Simulation summary

monoclinic Ge2S3Se (space group Pm, No. 6), biaxially strained by +2% in the (100) plane by r2SCAN+rVV10 => a-axis lattice constant 5.888 Å, b 3.532 Å, cell parameter along the c axis 6.102 Å, density 4.193 g cm⁻³, average nearest-neighbor distance 2.446 Å, minimum first-shell distance around Ge 2.414 Å
monoclinic Ba2CuAgCd2S5 (space group Cm, No. 8) by DFT-HSE06 => a-axis lattice constant 14.56 Å, b 4.182 Å, cell parameter along the c axis 9.595 Å, density 5.207 g cm⁻³, average nearest-neighbor distance 2.595 Å, angle β between the conventional lattice vectors a and c 114.8 deg